Simulation summary

α-cristobalite SiO2(101) surface with 4.9 single silanol groups/nm², reaction O-WF4(OH)* + H2O → O-WF3(OH)2* + HF (co-reactant's ligand exchange; following O-H* + WF6 → O-WF5* + HF and then O-WF5* + H2O → O-WF4(OH)* + HF; the grafted W is bonded to one O of the surface), cell area 1.63 nm² by transition-state theory on rev-vdW-DF2//r2SCAN+rVV10 (remark: r2SCAN+rVV10 missed its lab check on barriers) → common logarithm of the reaction rate in s⁻¹ per open site under 1 Torr of reactant gas at 100 °C -4.7, common logarithm of the reaction rate in s⁻¹ per open site under 1 Torr of reactant gas at 200 °C -3.4, common logarithm of the reaction rate in s⁻¹ per open site under 1 Torr of reactant gas at 300 °C -2.6, common logarithm of the reaction rate in s⁻¹ per open site under 1 Torr of reactant gas at 400 °C -2.0, lg(k/s⁻¹) for passage over the barrier from the adsorbed state at 100 °C -3.6, lg(k/s⁻¹) for passage over the barrier from the adsorbed state at 200 °C -0.1